According to EAM (force field), Ti2Co3Ag in R-3m has a bulk modulus B_0 of 146 GPa.
According to DFT (PBEsol), PtGa2 in Fm-3m (at the lattice parameters of PtSn2) has a bulk modulus B_0 of 18 GPa.
At the MACE-MPA-0 (machine-learned potential) level, RuCoIr in P3m1 (remark: not the ground state) shows a bulk modulus B_0 of 287 GPa.
According to DFT (r2SCAN), TaO2 in Pa-3 has a bulk modulus B_0 of 291 GPa.
At the DFT (PBE) level, rock-salt MnTe in Fm-3m (at the lattice parameters of CrTe) shows a bulk modulus B_0 of 44 GPa. Measurements on unstrained MnTe (P63/mmc) find a bulk modulus of 54 GPa.
At the DFT (PBEsol) level, L10 NiFe shows a bulk modulus B_0 of 206 GPa.
At the PET-OMat-S (machine-learned potential) level, Ga8P7Sb in Cm shows a bulk modulus B_0 of 68 GPa.
According to PET-OMat-S (machine-learned potential), CaTi2S4 in Imma has a bulk modulus B_0 of 72 GPa.
According to WC, half-Heusler TaFeSb has a bulk modulus B_0 of 195 GPa.
At the PET-OMat-S (machine-learned potential) level, CaNi2GaSi in I4mm shows a bulk modulus B_0 of 87 GPa.
According to PET-OMAD-S (machine-learned potential), Zn4Se3Te in Cm has a bulk modulus B_0 of 58 GPa.
According to DFT (r2SCAN), Sn in P63/mmc has a bulk modulus B_0 of 43 GPa. Measurements on Sn (I41/amd) find a bulk modulus of 58.2 GPa (cast).